{"compound": "trigonal Al1 Ga1 N2", "space_group": "#156", "system": "+4.5% (0001) biaxial strain, out-of-plane dimension fixed", "method": "GGA-PBE", "harmonic mean of the directional hole effective masses [m0]": 0.546}
{"compound": "InGaAsP", "space_group": "Cm", "system": "-1% biaxial strain in the (010) plane", "method": "SCAN", "harmonic mean of the directional hole effective masses [m0]": 0.130}
{"compound": "In4Ga3P6As", "space_group": "R3m", "method": "GGA-PBEsol", "remark": "doubtful: the gap is so narrow that the bands may be inverted", "harmonic mean of the directional hole effective masses [m0]": 0.143}
{"compound": "triclinic Be4 Br3 I5", "space_group": "#1", "system": "at a pressure of 0.5 GPa", "method": "LDA", "remark": "doubtful", "harmonic mean of the directional hole effective masses [m0]": 2.613}
{"compound": "Sc3InAl2N6", "space_group": "Amm2", "method": "GGA-PBEsol", "harmonic mean of the directional hole effective masses [m0]": 0.414}
{"compound": "monoclinic Ge3 Si13", "space_group": "#8", "method": "GFN1-xTB (tight binding)", "harmonic mean of the directional hole effective masses [m0]": 0.255}
{"compound": "orthorhombic Ge6 N8 Sr1", "space_group": "#44", "system": "at the lattice parameters of SrSi6N8", "method": "GGA-PBE", "harmonic mean of the directional hole effective masses [m0]": 1.188}
{"compound": "cubic Cs1 F3 Zn1", "space_group": "#221", "method": "SCAN", "remark": "doubtful", "harmonic mean of the directional hole effective masses [m0]": 1.220}
{"compound": "orthorhombic K2 Te3", "space_group": "#62", "system": "applied [010]–[001] shear of +3.6%", "method": "GGA-PBEsol", "harmonic mean of the directional hole effective masses [m0]": 1.134, "strain energy per atom [meV/atom]": 1.013, "stress in shear [GPa]": 0.246}
{"compound": "monoclinic In1 N4 Sc2 Y1", "space_group": "#10", "system": "+3.6% (001) biaxial strain, out-of-plane dimension fixed", "method": "GGA-PBEsol", "harmonic mean of the directional hole effective masses [m0]": 0.372, "strain energy per atom [meV/atom]": 42.58, "mean in-plane normal stress in the tension-positive convention [GPa]": 14.46}
{"compound": "rutile NiF2", "space_group": "P42/mnm", "system": "+1.6% biaxial strain in the (001) plane", "method": "r²SCAN", "remark": "doubtful", "harmonic mean of the directional hole effective masses [m0]": 6.380}
{"compound": "rhombohedral Pb1 Sn1 Te2", "space_group": "#166", "method": "GGA-PBEsol", "remark": "doubtful: the gap is so narrow that the bands may be inverted", "harmonic mean of the directional hole effective masses [m0]": 0.057, "experiment": "Pb0.50Sn0.50Te (alloy, NaCl type, Fm-3m): hole mass = 0.385 m_e (4.5e+20 carriers per cm³, 77 K, susceptibility mass, p-type, Drude fit, infrared reflectivity)"}